| Formula | Space group | Functional | Result |
|---|---|---|---|
| monoclinic AlAsS<sub>3</sub> | C2/m, No. 12 | r2SCAN+rVV10 shifted to the HSE06 gap | computed absorption onset energy minus bandgap 0.41 eV; photon energy at which the direct absorption coefficient reaches 10 μm⁻¹ 3.50 eV; linear absorption coefficient (direct transitions, 589 nm) 0.00 per μm; ideal PCE at 0.5 μm absorber thickness (direct transitions only) 9.5 % |
| LaRhIn | P-62m | DFT (r2SCAN) | CIE L* 78; CIE a* 0.00; CIELAB b* -1; C*<sub>ab</sub> 1 |
| monoclinic Sr<sub>6</sub>Bi<sub>2</sub>AsN | P2<sub>1</sub>/c, No. 14 | r2SCAN+rVV10 | effective mass of electrons 0.13 m0 |
| rhombohedral Pd<sub>4</sub>In<sub>3</sub> | R-3, No. 148 | DFT (r2SCAN) | single-crystal elastic constant C15 20.0 GPa |
| cubic Sc<sub>2</sub>AgGa | Fm-3m, No. 225 | DFT (r2SCAN) | Ga 4p orbital occupancy per atom 3.0; band center ε_4p − E<sub>F</sub> of occupied Ga states -2.17 eV |
| Be4MnSe5 | I-4 | DFT (r2SCAN) | in-plane (ab) hole effective mass 1.1 m0; c-axis hole mass m<sub>h</sub>,c 1.5 m0 |
| triclinic AgHg<sub>2</sub>I<sub>5</sub> | P1, No. 1 | r2SCAN+rVV10 | average volume per atom 39 Å³/atom |
| Mg2In6Sn | C2/m | DFT (r2SCAN) | R at λ = 450 nm 86 %; R at λ = 550 nm 86 %; R at λ = 633 nm 86 %; R at λ = 650 nm 85 % |
| tetragonal La<sub>2</sub>CuGaAl<sub>6</sub> | P4mm, No. 99 | DFT (r2SCAN) | hyperbolic spectral bandwidth Δ(ħω) 0.00 eV; average interband ε₂ between 800 and 2500 nm 49 |
| Ca5CuAg2 | Pbam | DFT (r2SCAN) | heat of formation -0.1 eV/atom |
| rhombohedral SrBi<sub>2</sub>ZrO<sub>6</sub> | R3, No. 146 | DFT (r2SCAN) | DOS effective mass m<sub>d</sub>* of the conduction band 2.9 m0; effective density of states for electrons at room temperature 1.2e+20 per cm³; CB1–CB2 separation 0.40 eV; m<sub>h</sub> 7.8 m0; hole DOS mass m<sub>dh</sub> 16 m0; effective density of states at the valence band edge at room temperature 1.7e+21 per cm³ |
| hexagonal HfCoGa | P-62m, No. 189 | DFT (r2SCAN) | spontaneous magnetization 0.073 T; spin polarization P at the Fermi energy 0.0 % |
| Na2CdMnBr6 | R3 | r2SCAN+U+rVV10 | computed direct gap E<sub>g</sub>^dir 2.91 eV |
| orthorhombic K<sub>2</sub>AsH | Cmcm, No. 63 | r2SCAN+rVV10 | DOS effective mass m<sub>d</sub>* of the conduction band 0.30 m0; effective density of states for electrons at room temperature 4.2e+18 per cm³; CB1–CB2 separation 0.56 eV; m<sub>h</sub> 3.5 m0; hole DOS mass m<sub>dh</sub> 6.2 m0; effective density of states at the valence band edge at room temperature 3.9e+20 per cm³ |
| monoclinic FePt<sub>5</sub> | C2/m, No. 12 | DFT (r2SCAN) | distance between the nearest iron and platinum atoms 2.69 Å; shortest Pt–Pt bond length 2.72 Å |
| orthorhombic ordered Ba<sub>0.125</sub>Sr<sub>0.375</sub>Ca<sub>0.5</sub> | Immm, No. 71 | DFT (r2SCAN) | total magnetic moment per atom 0.0 Bohr magnetons per atom |